First-principles data

| Compound | System | Method | Remark | Vertical level above valence band of amorphous Si3N4 (charge 0 to -1) [eV] | Relaxation energy after the vertical transition (charge 0 to -1) [eV] | Vertical level above valence band of amorphous Si3N4 (charge -1 to 0) [eV] | Relaxation energy after the vertical transition (charge -1 to 0) [eV] | Mass-weighted displacement ΔQ between the charge states (0/-1) [amu^½ Å] |
|---|---|---|---|---|---|---|---|---|
| a Si dangling bond (backed by three N) near the interface of SiO2 on Si3N4 (model 2) | 2.3 Å into the amorphous Si3N4 from interface 1 | HSE | one site in one model; this method missed its lab check | 4.07 | 1.38 | 1.29 | 1.40 | 2.5 |